Computed values

Q: What does rev-vdW-DF2 give for the band of the scissor of BH2 bonded to Si (one mode per cell) at the reacting site after the step BH3(g) → BH2* + H* (at two bonded surface atoms (bare Si and bare Si)) on Si(110) surface with all other sites capped by H (1.3 nm² supercell) (remark: the product may have lower forms)?
A: The harmonic frequency is 1097 cm^-1.

Q: What does r2SCAN+rVV10 give for a gain peak (mostly the symmetric C-H stretch of CH3 bonded to Si) in the infrared difference spectrum (after less before, reacting groups only, field normal to the surface, 20 cm-1 line width) of the step O-H* + SiMe3Cl → O-SiMe2Cl* + CH4 on Q³ α-cristobalite SiO₂(101) surface (4.9 SiOH nm⁻²) (1.6 nm² supercell) (remark: such values missed their lab check in r2SCAN+rVV10; the product may have lower forms)?
A: The harmonic frequency is 3014 cm^-1.

Q: What does rev-vdW-DF2 give for the band of the Al-O stretch of OH bonded to two Al and Hf (mixed with the skeletal bend at Al bonded to six O; the higher in wavenumber of 2 such; one mode per cell) at the reacting site after the step O-H* + O-HfCl3* → (O)2HfCl2* + HCl (earlier: HfCl4 binds at O-H and loses Cl as HCl) on hydroxylated α-Al2O3(0001), with 15.3 bridging OH per nm² (1.4 nm² cell) (remark: such values missed their lab check in r2SCAN+rVV10; the product may have lower forms; less sure, as it couples to atoms that were held)?
A: The harmonic frequency is 678 cm^-1.

Task: estimate the r2SCAN result for the point defect Hᵢ in 4H-SiC (4H polytype, charge +1, Cs symmetry, local vibrational mode: the highest of 3, mainly a stretch of C-H).
Answer: harmonic vibrational frequency 2770 cm^-1, ω_harm (defect H → D) 2039 cm^-1 and wavenumber ν̃ in the harmonic approximation (C-13 rather than C-12 at a site 1.11 Å away from the defect's H) 2762 cm^-1

Q: What does ωB97X-D3(BJ) give for gaseous NH2F⁺ (doublet, cation of: fluoroamine)?
A: The harmonic wavenumber of normal mode 1 of 6 in order of increasing frequency is 530 cm^-1, the harmonic wavenumber of normal mode 2 of 6 in order of increasing frequency is 1268 cm^-1, the harmonic wavenumber of normal mode 3 of 6 in order of increasing frequency is 1364 cm^-1, the harmonic wavenumber of normal mode 4 of 6 in order of increasing frequency is 1595 cm^-1, the harmonic wavenumber of normal mode 5 of 6 in order of increasing frequency is 3342 cm^-1 and the harmonic wavenumber of normal mode 6 of 6 in order of increasing frequency is 3510 cm^-1.

Task: estimate the rev-vdW-DF2 result for the band of the bend of NH bonded to Hf and Si (one mode per cell) at the reacting site after the step N-H* + Hf(NEtMe)4 → N-Hf(NEtMe)3* + HNEtMe on β-Si₃N₄(0001) functionalized with NH₂ at 6.0/nm² and NH at 6.0/nm² (1.5 nm² supercell) (remark: such values missed their lab check in r2SCAN+rVV10; the product may have lower forms).
Answer: harmonic frequency 958 cm^-1

Task: estimate the RPBE at r2SCAN's lattice result for the Sc_Al-Hᵢ complex in wurtzite AlN (charge -1, Cs symmetry, local vibrational mode: the 3rd highest of 3).
Answer: harmonic vibrational frequency 1268 cm^-1

Q: What does r2SCAN+rVV10 give for the band of the rock of CH3 bonded to O (mixed with the up-and-down vibration of H bonded to three Ru; 2 modes per cell) at the reacting site before the step OMe* + H* → MeOH (earlier: MeOH dissociates at a bond to H) on uncovered (0001) face of ruthenium (1.0 nm² supercell) (remark: such values missed their lab check in r2SCAN+rVV10)?
A: The ω_harm (intensity-weighted mean) is 1155 cm^-1 and the harmonic frequency with H replaced by D is 901 cm^-1.

Q: What does rev-vdW-DF2 give for the band of the skeletal bend at C bonded to C and three F (mixed with the skeletal bend at Hf bonded to seven O; skeletal bend at C bonded to C and two O; the 4th highest in wavenumber of 4 such; one mode per cell) at the reacting site after the step OH* + CF3COOH → O2CCF3* + H2O on hydroxylated monoclinic HfO2(-111), with 2.3 terminal OH and 2.3 bridging OH per nm² (1.3 nm² cell) (remark: such values missed their lab check in r2SCAN+rVV10; the product may have lower forms)?
A: The harmonic frequency is 318 cm^-1.

Q: What does HSE06 at r2SCAN's lattice give for the V_O-Hᵢ complex in rhombohedral AlLaO₃ (charge +1, C2 symmetry, local vibrational mode: the 3rd highest of 3) (remark: the H fills the vacancy)?
A: The harmonic mode frequency ω (80-site supercell, Brillouin zone sampled at one point) is 963 cm^-1.

Task: estimate the r2SCAN+rVV10 result for the band of the bend of GeH bonded to two Ge (the lower in wavenumber of 2 such; one mode per cell) at the reacting site after the step GeH3* → GeH* + H2(g) (at the two atoms of one dimer (Ge-GeH3 and Ge-H)) on (2×1) Ge(001) with H termination everywhere else (2.6 nm² supercell) (remark: the product may have lower forms).
Answer: harmonic frequency 474 cm^-1 and harmonic frequency with H replaced by D 338 cm^-1

Q: What does ωB97X-D3(BJ) give for gaseous TeBr3⁺ (singlet, cation of: tellurium tribromide)?
A: The harmonic wavenumber of normal mode 1 of 6 in order of increasing frequency is 88 cm^-1, the harmonic wavenumber of normal mode 2 of 6 in order of increasing frequency is 89 cm^-1, the harmonic wavenumber of normal mode 3 of 6 in order of increasing frequency is 115 cm^-1, the harmonic wavenumber of normal mode 4 of 6 in order of increasing frequency is 298 cm^-1, the harmonic wavenumber of normal mode 5 of 6 in order of increasing frequency is 304 cm^-1 and the harmonic wavenumber of normal mode 6 of 6 in order of increasing frequency is 304 cm^-1.

Task: estimate the r2SCAN result for interstitial C in monoclinic ZrO2 (P21/c) (charge +2, C1 symmetry, local vibrational mode: the highest of 3) (remark: its lab check passed, but had no case like this).
Answer: harmonic vibrational frequency 1282 cm^-1, ω_harm (¹²C → ¹³C at the defect's C) 1250 cm^-1 and harmonic vibrational frequency with ¹⁸O substituted for ¹⁶O at an O site 1.31 Å from the defect C atom 1263 cm^-1

Task: estimate the ωB97X-D3(BJ) result for gaseous PH2I⁻ (doublet, anion of: iodophosphine).
Answer: harmonic wavenumber of normal mode 1 of 6 in order of increasing frequency 127 cm^-1, harmonic wavenumber of normal mode 2 of 6 in order of increasing frequency 349 cm^-1, harmonic wavenumber of normal mode 3 of 6 in order of increasing frequency 395 cm^-1, harmonic wavenumber of normal mode 4 of 6 in order of increasing frequency 1122 cm^-1, harmonic wavenumber of normal mode 5 of 6 in order of increasing frequency 2426 cm^-1 and harmonic wavenumber of normal mode 6 of 6 in order of increasing frequency 2432 cm^-1

Q: What does ωB97X-D3(BJ) give for gaseous AlO(OH)⁻ (doublet, anion of: hydroxooxoaluminium)?
A: The harmonic wavenumber of normal mode 1 of 6 in order of increasing frequency is 225 cm^-1, the harmonic wavenumber of normal mode 2 of 6 in order of increasing frequency is 356 cm^-1, the harmonic wavenumber of normal mode 3 of 6 in order of increasing frequency is 663 cm^-1, the harmonic wavenumber of normal mode 4 of 6 in order of increasing frequency is 725 cm^-1, the harmonic wavenumber of normal mode 5 of 6 in order of increasing frequency is 984 cm^-1 and the harmonic wavenumber of normal mode 6 of 6 in order of increasing frequency is 3860 cm^-1.

Q: What does r2SCAN+rVV10 give for the band of the antisymmetric deformation of CH3 bonded to N (11 modes per cell) at the reacting site after the step Si-H* + Hf(NMe2)4 → Si-Hf(NMe2)3* + HNMe2 on Si₀.₅Ge₀.₅(100)-(2×1) at 1 ML H coverage (one H on each dimer atom) (1.2 nm² supercell) (remark: one random arrangement of the alloy; the product may have lower forms)?
A: The ω_harm (intensity-weighted mean) is 1478 cm^-1 and the harmonic frequency with H replaced by D is 1063 cm^-1.

Task: estimate the RPBE at r2SCAN's lattice result for the Sn_Ga-Oᵢ complex in ZnGaInO₄ (P2/m) (Ga and Zn ordered in rows, charge -1, Cs symmetry, local vibrational mode: the 2nd highest of 2 found about its light atoms, mainly a stretch of Sn-O) (remark: its lab check passed, but had no case like this; further local modes may be missing).
Answer: harmonic vibrational frequency 704 cm^-1

Q: What does r2SCAN+rVV10 give for the band of the bend of AsH bonded to three Al (the lower in wavenumber of 2 such; one mode per cell) at the reacting site after the step AsH2C(CH3)3(g) → AsHC(CH3)3* + H* (at two bonded surface atoms (bare Al and bare As)) on clean AlAs(110) (1.4 nm² supercell) (remark: the product may have lower forms)?
A: The harmonic frequency is 528 cm^-1 and the harmonic frequency with H replaced by D is 376 cm^-1.

Q: What does RPBE at r2SCAN's lattice give for Ag on Zn's site next to interstitial H in wurtzite ZnO (P63mc) (charge 0, Cs symmetry, local vibrational mode: the highest of 4, mainly a stretch of O-H)?
A: The harmonic vibrational frequency is 3316 cm^-1.

Q: What does ωB97X-D3(BJ) give for gaseous NiFCl⁻ (doublet, anion of: chlorofluoronickel)?
A: The harmonic wavenumber of normal mode 1 of 4 in order of increasing frequency is 86 cm^-1, the harmonic wavenumber of normal mode 2 of 4 in order of increasing frequency is 122 cm^-1, the harmonic wavenumber of normal mode 3 of 4 in order of increasing frequency is 327 cm^-1 and the harmonic wavenumber of normal mode 4 of 4 in order of increasing frequency is 546 cm^-1.

Q: What does ωB97X-D3(BJ) give for gaseous AlClBr⁻ (singlet, anion of: bromochloroaluminium)?
A: The harmonic wavenumber of normal mode 1 of 3 in order of increasing frequency is 118 cm^-1, the harmonic wavenumber of normal mode 2 of 3 in order of increasing frequency is 283 cm^-1 and the harmonic wavenumber of normal mode 3 of 3 in order of increasing frequency is 367 cm^-1.

Q: What does ωB97X-D3(BJ) give for gaseous TeOCl2 (name: dichlorooxotellurium)?
A: The harmonic wavenumber of normal mode 1 of 6 in order of increasing frequency is 132 cm^-1, the harmonic wavenumber of normal mode 2 of 6 in order of increasing frequency is 203 cm^-1, the harmonic wavenumber of normal mode 3 of 6 in order of increasing frequency is 229 cm^-1, the harmonic wavenumber of normal mode 4 of 6 in order of increasing frequency is 371 cm^-1, the harmonic wavenumber of normal mode 5 of 6 in order of increasing frequency is 392 cm^-1 and the harmonic wavenumber of normal mode 6 of 6 in order of increasing frequency is 951 cm^-1.

Task: estimate the HSE06 at r2SCAN's lattice result for the O_N-Hᵢ complex in sinoite (Si₂N₂O) (charge 0, C1 symmetry, local vibrational mode: the highest of 2, mainly a stretch of Si-H).
Answer: harmonic vibrational frequency 2372 cm^-1

Q: What does ωB97X-D3(BJ) give for gaseous HfOCl⁺ (singlet, cation of: chlorooxohafnium)?
A: The harmonic wavenumber of normal mode 1 of 3 in order of increasing frequency is 196 cm^-1, the harmonic wavenumber of normal mode 2 of 3 in order of increasing frequency is 441 cm^-1 and the harmonic wavenumber of normal mode 3 of 3 in order of increasing frequency is 1039 cm^-1.